Calculations on the hafnium tin oxide HfSnO4 (Cmmm, No. 65) with r2SCAN yield a ΔHf of -2.9 eV/atom. Calculations on FeB-type titanium monosilicide with PBEsol yield a ΔHf of -0.8 eV/atom. Experimentally, it has a formation enthalpy of -39.2 kcal/mol (298 K). With PBEsol, we obtain for the hafnium zirconium titanium nitride Hf4ZrTiN6 (Cm, No. 8) a ΔHf of -2.0 eV/atom. Calculations on PbSiO4 (Pmn21) with LDA yield a ΔHf of -1.9 eV/atom. With PBE, we obtain for the gallium aluminum oxide GaAlO3 (R32, No. 155) a ΔHf of -2.4 eV/atom. Calculations on Cs2SnBrCl5 (I4mm) with PET-OMat-S (machine-learned potential) yield a ΔHf of -1.7 eV/atom. Calculations on SiGe7 (R3) with PBE yield a ΔHf of 0.2 eV/atom. With r2SCAN, we obtain for NaGeTaO5 (C2/c) (remark: doubtful: it includes the strain energy of another functional's geometry) a ΔHf of -2.5 eV/atom. With PET-OMat-S (machine-learned potential), we obtain for L10 CoNi (P4/mmm) a ΔHf of 0.0 eV/atom. Calculations on MnGe (manganese monogermanide) (P213, No. 198) with PET-OMat-S (machine-learned potential) yield a ΔHf of -0.2 eV/atom. Calculations on a 2D slab of beta-molybdenum ditelluride (1 ML) with LDA (remark: doubtful: it includes the strain energy of another functional's geometry) yield a ΔHf of -0.1 eV/atom. Calculations on a 2D slab of ordered WSe1.5Te0.5 (C2/m, No. 12) (1 ML) with vdW-DF-cx (remark: doubtful: it includes the strain energy of another functional's geometry) yield a ΔHf of -0.3 eV/atom.